DFT results

We ran transition-state theory on HSE06-D3(BJ)//r2SCAN+rVV10 on the reaction O-H* + Hf(NMe2)4 → O-Hf(NMe2)3* + HNMe2 (Hf(NMe2)4 = tetrakis(dimethylamido)hafnium) at a full inhibitor layer of trimethoxy(phenyl)silane (bound by SiPh(OMe)3 + H* → SiC8H11O2* + CH4O; 2.1 per nm²) on amorphous SiO2 with 4.1 OH per nm² (1.45 nm² cell, gas at 10 Pa) (remark: not checked against measurements; one patch of a glass that a learned potential made; the slab has a lower form; the top may be a constrained point on the way into the layer; with estimated vibrations) and found that its Arrhenius activation energy of the reaction from the adsorbed state at 250 °C is 0.85 eV, its log10 of the first-order rate constant for reaction of the adsorbed species, in s⁻¹, at 250 °C is 0.2, its log10 of the reverse rate constant in s⁻¹ at 250 °C is 3.0 and its log10 of the reaction probability per impingement at T = 250 °C is -11.3.